DFT results

At the DFT-PBEsol level, InCdGaF6 (space group P312) (+3.6% biaxial strain in the (0001) plane) shows a lowest optical phonon at the zone centre (negative if imaginary) of 51.14 cm⁻¹, a mean electronic relative permittivity of 2.881 and a long-wavelength refractive index (mean over directions) of 1.697.
At the DFT (r2SCAN) level, CrVO4-type InPO$_4$ shows a lowest optical phonon at the zone centre (negative if imaginary) of 80.41 cm⁻¹, a mean electronic relative permittivity of 3.086 and a long-wavelength refractive index (mean over directions) of 1.757. In the lab, InPO4 (Cmcm) shows a refractive index of 1.618 (orthorhombic, middle principal value).
According to DFT-PBEsol, Ca1 Ga2 Pd2 Sr1 (space group P-3m1) has a lowest optical phonon at the zone centre (negative if imaginary) of 66.89 cm⁻¹.
At the DFT (r2SCAN) level, As1 Ta1 (space group I4$_1$md) (+1.5% uniaxial strain along [001]) shows a lowest optical phonon at the zone centre (negative if imaginary) of 122.8 cm⁻¹.